NbAs [I41md], -2.4% biaxial strain in the (001) plane
functional: CHGNet 0.3.0 (machine-learned potential)
strain energy Es: 10.10 meV/atom
average in-plane stress (σxx + σyy)/2 (tensile > 0): -3.692 GPa

Al₄P₂BiSb [Pmm2], uniaxial strain ∥ [010]: +2.4%, transverse dimensions constant
functional: PBE+D3(BJ)
strain energy Es: 5.265 meV/atom
tension-positive uniaxial stress: 2.713 GPa

beta-quartz silica, +1% [0001] uniaxial strain
functional: WC
strain energy Es: 0.438 meV/atom
tension-positive uniaxial stress: 1.038 GPa

InGaN2 [P3m1], +1.5% biaxial strain in the (0001) plane, other dimensions held
functional: PET-OMAD-S (machine-learned potential)
strain energy Es: 6.241 meV/atom
average in-plane stress (σxx + σyy)/2 (tensile > 0): 4.774 GPa

Al₂Ga₂SiO₈ [C2/m], +0.8% [100] uniaxial strain
functional: PET-OMat-S (machine-learned potential)
strain energy Es: 0.318 meV/atom
tension-positive uniaxial stress: 1.234 GPa

Cd2AsCl [P3m1], +1% uniaxial strain along [0001]
functional: PBEsol
strain energy Es: 0.061 meV/atom
tension-positive uniaxial stress: 0.245 GPa

Y₂Sc₃N₅ [C2/m], [001]–[010] shear strain: +2.4%
functional: PET-OMat-S (machine-learned potential)
strain energy Es: 2.925 meV/atom
σ_shear: 3.046 GPa

Ge₂Si₃ [C2/m], under biaxial strain of +1% in the (001) plane
functional: Tersoff (force field)
strain energy Es: 2.206 meV/atom
average in-plane stress (σxx + σyy)/2 (tensile > 0): 1.656 GPa

Al₂AsSb [R3m], under biaxial strain of -1.5% in the (0001) plane
functional: r²SCAN
strain energy Es: 5.395 meV/atom
average in-plane stress (σxx + σyy)/2 (tensile > 0): -2.221 GPa

ZrNb₂V₃N₆ [P3m1], uniaxial strain ∥ [0001]: +2%, transverse dimensions constant
functional: PET-OMAD-S (machine-learned potential)
strain energy Es: 6.715 meV/atom
tension-positive uniaxial stress: 11.14 GPa

vanadium(III) oxychloride, free-standing 2D crystal, in-plane εxx = εyy = -2.4%
functional: SevenNet-l3i5 (machine-learned potential)
strain energy Es: 9.923 meV/atom
mean in-plane 2D stress (positive = tensile): -3.167 N/m

Co₄GeSi₃ [R3], under biaxial strain of +3% in the (101̄0) plane
functional: PET-OMat-S+D3(BJ) (machine-learned potential)
strain energy Es: 22.97 meV/atom
average in-plane stress (σxx + σyy)/2 (tensile > 0): 10.74 GPa

lead fluorosilicate [R3̄], under biaxial strain of +0.5% in the (101̄0) plane
functional: LDA
strain energy Es: 0.044 meV/atom
average in-plane stress (σxx + σyy)/2 (tensile > 0): 0.279 GPa

cubic Laves phase Au₂Pb, under biaxial strain of +1% in the (001) plane
functional: PBEsol
strain energy Es: 1.604 meV/atom
average in-plane stress (σxx + σyy)/2 (tensile > 0): 1.225 GPa

HfSn₃Se₈ [I4̄2m], under biaxial strain of +1.5% in the (001) plane
functional: PET-OMAD-S (machine-learned potential)
strain energy Es: 3.630 meV/atom
average in-plane stress (σxx + σyy)/2 (tensile > 0): 1.538 GPa

Ga₈P₃NAs₄ [R3m], under biaxial strain of -0.75% in the (0001) plane
functional: r2SCAN+D4
strain energy Es: 1.422 meV/atom
average in-plane stress (σxx + σyy)/2 (tensile > 0): -1.542 GPa

Sr₃HfTi₂O₉ [Cmmm], under biaxial strain of -2% in the (001) plane
functional: MACE-MPA-0 (machine-learned potential)
strain energy Es: 12.32 meV/atom
average in-plane stress (σxx + σyy)/2 (tensile > 0): -8.002 GPa

PbSi3C4 [P3m1], -0.75% uniaxial strain along [11-20]
functional: PBEsol
strain energy Es: 0.763 meV/atom
tension-positive uniaxial stress: -2.639 GPa

8H-silicon carbide, under biaxial strain of +2% in the (0001) plane
functional: BLYP
strain energy Es: 13.54 meV/atom
average in-plane stress (σxx + σyy)/2 (tensile > 0): 9.918 GPa

Janus SnSSe [P3m1], -0.5% biaxial strain in the (0001) plane
functional: PBE+D3(BJ)
strain energy Es: 0.518 meV/atom
average in-plane stress (σxx + σyy)/2 (tensile > 0): -0.664 GPa

ZnWO4 [P2/c], +1.5% shear strain between [100] and [010]
functional: PET-MAD-S 1.6 (machine-learned potential)
strain energy Es: 0.076 meV/atom
σ_shear: 0.235 GPa

Ni₆InAs [P4/mmm], under biaxial strain of -1% in the (001) plane
functional: MACE-MPA-0 (machine-learned potential)
strain energy Es: 1.670 meV/atom
average in-plane stress (σxx + σyy)/2 (tensile > 0): -2.205 GPa

PbTiCSe [R3m], +1.5% biaxial (0001) strain at constant perpendicular cell length
functional: rev-vdW-DF2
strain energy Es: 2.483 meV/atom
average in-plane stress (σxx + σyy)/2 (tensile > 0): 1.131 GPa

Pb4SSeTe2 [C2/m], +0.75% uniaxial strain along [100]
functional: rev-vdW-DF2
strain energy Es: 0.243 meV/atom
tension-positive uniaxial stress: 0.324 GPa